Simulation summary

[DFT-HSE06] GdCrO4 in I41/amd, (110) surface, 5.1 Å film (remark: doubtful: it includes the strain energy of another functional's geometry): surface energy γ = 0.6 J m-2
[DFT-HSE06] ordered YTe0.5Se0.5 in P4mm, (110) face, 8.7 Å thick film (remark: doubtful: it includes the strain energy of another functional's geometry): surface energy γ = 0.4 J m-2
[PET-OMat-S (machine-learned potential)] Zr2NiAsP in P63/mmc, (11-20) face, 5.7 Å thick film: surface energy γ = 1.6 J m-2
[EAM (force field)] Pd3Ag4 in Immm, (100) surface, 7.0 Å film: surface energy γ = 1.4 J m-2
[SevenNet-0 (machine-learned potential)] ScNbRuRh in F-43m, (110) face, 11.2 Å thick film: surface energy γ = 1.3 J m-2
[EAM (force field)] WPt2 in Cmcm, (001) surface, 11.3 Å film: surface energy γ = 2.0 J m-2
[r2SCAN+SOC] Zr2BN in Cmcm, (001) face, 9.5 Å thick film (remark: doubtful: it includes the strain energy of another functional's geometry): surface energy γ = 2.6 J m-2
[PET-OMat-S (machine-learned potential)] BaAl2Te4 in P4/nbm, (100) face, 12.7 Å thick film: surface energy γ = 0.1 J m-2
[DFT-PBEsol] Ba2ZnAsSb in P21/m, (100) face, 14.9 Å thick film: surface energy γ = 0.3 J m-2
[DFT-r2SCAN] MgPd2As in Cmcm, (001) face, 10.8 Å thick film: surface energy γ = 1.4 J m-2
[DFT-HSE06] BaPd4Ge4 in I4/m, (001) face, 7.2 Å thick film (remark: doubtful: it includes the strain energy of another functional's geometry): surface energy γ = 0.8 J m-2
[MEAM (force field)] CrNi5 in P-62m, (10-10) face, 7.4 Å thick film: surface energy γ = 1.9 J m-2
[vdW-DF3-opt1] Rh5CuAl6 in Immm, (001) face, 6.4 Å thick film (remark: doubtful: it includes the strain energy of another functional's geometry): surface energy γ = 1.8 J m-2
[EAM (force field)] Zr3Co2Cu3 in P-62m, (10-10) face, 5.7 Å thick film: surface energy γ = 2.3 J m-2
[DFT-PBEsol] CaYPt2 in P4/mmm, (110) face, 12.2 Å thick film: surface energy γ = 1.1 J m-2
[HISS] InAl2P2As in I-4m2, (100) face, 6.0 Å thick film (remark: doubtful: it includes the strain energy of another functional's geometry): surface energy γ = 1.0 J m-2